Simulation summary

Crystal	Theory	Energy change on exchange with a surface atom [eV]
single Ru atom adsorbed on Cu(100) at a biaxial strain of −3%	r2SCAN+rVV10	-0.716